Computed values

double-layer WSi2N4 with no interlayer rotation and AbBcBbA BcCaCcB stacking order, out-of-plane pressure of 8 GPa, stacking labeled bottom to top, anions in uppercase; rev-vdW-DF2 (remark: not checked against measurements); valence band maximum relative to the vacuum above -4.775 eV; conduction band minimum relative to the vacuum above -3.207 eV
parallel heterobilayer of MgBr2 on SnSe2 with AbC BcA stacking, stacking written from the bottom layer up, anion sites capitalized, lattice mismatch fully accommodated by strain; rev-vdW-DF2 with spin-orbit coupling (remark: not checked against measurements); valence band maximum relative to the vacuum above (at Γ) -5.967 eV; share of the valence band maximum on layer 1 from the bottom 100 %; share of the valence band maximum on layer 2 from the bottom 0.00 %; conduction band minimum relative to the vacuum above (at M) -5.339 eV; share of the conduction band minimum on layer 1 from the bottom 99 %; share of the conduction band minimum on layer 2 from the bottom 1 %
a bilayer of MoSiGeN4 (N-Ge-N-Mo-N-Si-N from the bottom) on MoSi2N4 in AbBcBbA CbBaBbC stacking, sites lettered from the bottom, anions in capitals, strained to a common lattice; optB86b-vdW (remark: not checked against measurements); valence band maximum relative to the vacuum above -4.911 eV; conduction band minimum relative to the vacuum above -3.899 eV
a bilayer of GaSe-type Ga2SSe (S-Ga-Ga-Se from the bottom) on H-MoTe2 in AbA CaaC stacking, sites lettered from the bottom, anions in capitals, strained to a common lattice; r2SCAN+rVV10 (remark: not checked against measurements); valence band maximum relative to the vacuum above (at K) -4.883 eV; share of the valence band maximum on layer 1 from the bottom 100 %; share of the valence band maximum on layer 2 from the bottom 0.00 %; conduction band minimum relative to the vacuum above (at K) -3.852 eV; share of the conduction band minimum on layer 1 from the bottom 100 %; share of the conduction band minimum on layer 2 from the bottom 0.00 %
an α-In2Se3-type monolayer of AlGaTe3 (Te-Al-Te-Ga-Te from the bottom), the polar form is the one with its fourfold metal below, in the reversed form with its fourfold metal above, on the polar form's lattice; r²SCAN (remark: not checked against measurements; the polar form is unstable); valence band maximum relative to the vacuum above -4.598 eV; conduction band minimum relative to the vacuum above -3.622 eV
GaInSSe2 monolayer of the α-In2Se3 structure type, stacked Se-Ga-S-In-Se upward from the bottom, reversed polarity (4-fold metal at top), cell clamped to the polar one (4-fold metal at bottom); DFT-LDA (remark: not checked against measurements); valence band maximum relative to the vacuum above -5.477 eV; conduction band minimum relative to the vacuum above -4.084 eV
AlGaSe2Te monolayer of the α-In2Se3 structure type, stacked Se-Al-Te-Ga-Se upward from the bottom, optimized from a polar initial structure, lower metal tetrahedrally and upper metal octahedrally coordinated; HSE06 on r2SCAN+rVV10 geometries (remark: not checked against measurements; the polar form is unstable; another form is lower than the polar one); valence band maximum relative to the vacuum above (at Γ) -5.486 eV; conduction band minimum relative to the vacuum above (at M) -5.010 eV
a parallel bilayer of CdI2-type ZnCl2 on HfS2 in AbC AbC stacking, sites lettered from the bottom, anions in capitals, strained to a common lattice; rev-vdW-DF2 with spin-orbit coupling (remark: not checked against measurements); valence band maximum relative to the vacuum above (at Γ) -6.315 eV; share of the valence band maximum on layer 1 from the bottom 100 %; share of the valence band maximum on layer 2 from the bottom 0.00 %; conduction band minimum relative to the vacuum above (at M) -5.305 eV; share of the conduction band minimum on layer 1 from the bottom 100 %; share of the conduction band minimum on layer 2 from the bottom 0.00 %
parallel-stacked bilayer GaS in the AbbA BccB configuration, biaxial strain of -4%, stacking sequence read from the bottom up, capital letters denote anions; rev-vdW-DF2 (remark: not checked against measurements); valence band maximum relative to the vacuum above -6.410 eV; conduction band minimum relative to the vacuum above -4.008 eV
bilayer of GaSe-type Ga2SSe (S-Ga-Ga-Se from the bottom) on GaS in AbbA BccB stacking, stacking written from the bottom layer up, anion sites capitalized, lattice mismatch fully accommodated by strain; HSE06 on r2SCAN+rVV10 geometries (remark: not checked against measurements); valence band maximum relative to the vacuum above (at 0.14 of the way from Γ to K) -6.220 eV; share of the valence band maximum on layer 1 from the bottom 51 %; share of the valence band maximum on layer 2 from the bottom 49 %; conduction band minimum relative to the vacuum above (at M) -3.464 eV; share of the conduction band minimum on layer 1 from the bottom 58 %; share of the conduction band minimum on layer 2 from the bottom 42 %
AbC BaC-stacked SnSSe on HfSe2, with SnSSe ordered Se-Sn-S from the bottom, stacking written from the bottom layer up, anion sites capitalized, lattice mismatch fully accommodated by strain; r2SCAN+rVV10 (remark: not checked against measurements); valence band maximum relative to the vacuum above (at Γ) -6.231 eV; share of the valence band maximum on layer 1 from the bottom 99 %; share of the valence band maximum on layer 2 from the bottom 1 %; conduction band minimum relative to the vacuum above (at M) -5.471 eV; share of the conduction band minimum on layer 1 from the bottom 44 %; share of the conduction band minimum on layer 2 from the bottom 56 %
monolayer SnS2 supported by a polar CuBiP2S6 monolayer, √3×√3/1×1 supercell, twist angle 30°, polar layer strained to match, its polarization pointing toward SnS2, which is on its Cu side; r2SCAN+rVV10 (remark: not checked against measurements); valence band maximum relative to the vacuum above (at 0.47 of the way from Γ to M in the supercell's folded zone) -6.110 eV; share of the valence band maximum on layer 1 from the bottom 99 %; share of the valence band maximum on layer 2 from the bottom 1 %; conduction band minimum relative to the vacuum above (at M in the supercell's folded zone) -5.152 eV; share of the conduction band minimum on layer 1 from the bottom 3 %; share of the conduction band minimum on layer 2 from the bottom 97 %